Formula	Space group	Case	Method	Calculated band gap [eV]	measured
monoclinic CdO6Pb2Te	C2/c	-	HSE06	3.28	-
orthorhombic LiTl2NbS4 (lithium thallium niobium sulfide)	Fddd	-	r²SCAN+rVV10	2.36	-
monoclinic Cd4Mg8S16SnZn3	Cm	no spin	r²SCANh	1.98	-
trigonal Ba3CdNb2O9 (barium cadmium niobate)	P-3m1	-	r2SCAN	3.49	-
triclinic K3Se5 (potassium selenide)	P1	-	HSE06	1.63	-
orthorhombic HfTiO4 (hafnium titanate)	Cmmm	-	HSE06	3.80	HfTiO4 (orthorhombic, Pbcn): optical gap 3.42 eV (film, annealed, indirect allowed transition, XPS Hf:Ti 0.38:0.62, optical absorption)
tetragonal TlAlTe2 (thallium aluminum telluride)	I4/mcm	-	HSE06	1.09	-
trigonal C2GdKO6	P3m1	-	r2SCAN	3.16	-
tetragonal O16S15SeZn32	I-4	-	r²SCANh	2.37	-
monoclinic AgBO2 (silver metaborate)	Cc	-	an optimally tuned hybrid with spin-orbit coupling	4.57	-
orthorhombic Mg-Mn-Pt-Sn compound Mg32MnPt16Sn15	Fmm2	-	PBEsol	0.00	-
Sr2CuTeO6	I4/m	-	HSE06	3.53	-
orthorhombic AsIn3S2	Pmma	-	HSE06	1.21	-
monoclinic Bi2WO6 (bismuth tungstate)	C2/m	-	HSE06	3.21	-
La2HfO5	Pnma	-	HSE06	5.57	-
triclinic Cd15Hg16O16ReSe16	P1	-	HSE06	0.00	-